F-terminated α-Al2O3(0001) (10.2 F/nm²), top Al atom (originally bonded to 3 F and 3 O) carrying 1 NMe2 (the surface has 1 F fewer), in a rebuilt form of the surface, 1.37 nm² cell
functional: r2SCAN+rVV10
remark: the starting site has a lower form; the surface has many rebuilt forms, and lower ones may exist
QTAIM charge of the Al atom: 2.59 e
net Bader charge of all ligands: -0.76 e
Al atom outward displacement: -0.05 angstrom
bond length from the Al atom to its nearest bonded surface atom: 1.76 angstrom
number of surface atoms still bonded to the Al atom: 5